[r²SCAN] BaPt₂SnSb (P2₁/m): Im ε_inter at ħω = 0.5 eV = 41, Im ε_inter at ħω = 0.75 eV = 30, Im ε_inter at ħω = 1 eV = 23, Im ε_inter at ħω = 1.25 eV = 22, Im ε_inter at ħω = 1.5 eV = 20, Im ε_inter at ħω = 2 eV = 11
[r²SCAN] Sr₆CaSn₃N₂ (Cmmm): DOS(E_F) (with SOC) = 0.11 per eV per atom